When a free-standing (100) slab of tetragonal (P42/nmc) HfO2 with 8 cation layers (indices for (a, b, c) = (3.6, 3.6, 5.2) Å, 4 H2O(ads) per 37 Å² on each side) is calculated with r2SCAN+rVV10 (remark: not checked against measurements; it may have no barrier to the lower form; some molecules are loosely bound and turn easily; sensitive to the arrangement of H; only metastable), the interlayer relaxation between cation layers 7 and 8 relative to the bulk (numbered from the surface with the higher vacuum level) is -16.6 %.
We ran r2SCAN+rVV10 on a free-standing ZrO2 slab (parent phase: polar orthorhombic Pca21, orientation: (011), cation layers: 8) (polar axis [001], HCl-covered surfaces (3 HCl/38 Å² each)) (remark: not checked against measurements; it may have no barrier to the lower form; only metastable) and found that its relative change in interlayer spacing from the bulk value for cation layers 7 and 8 (layer 1 at the positive face of the polarisation) is -11.0 %.
We ran r2SCAN+rVV10 on a free-standing Hf0.5Zr0.5O2 slab (parent phase: polar orthorhombic Pca21, orientation: (011), cation layers: 8) (polar axis: c, ordering: alternate Hf/Zr planes, positive face: F⁻ added, negative face: O → F, count on each face: 1 per 37 Å² cell) (remark: not checked against measurements) and found that its relative change in interlayer spacing from the bulk value for cation layers 7 and 8 (layer 1 at the positive face of the polarisation) is -9.5 %.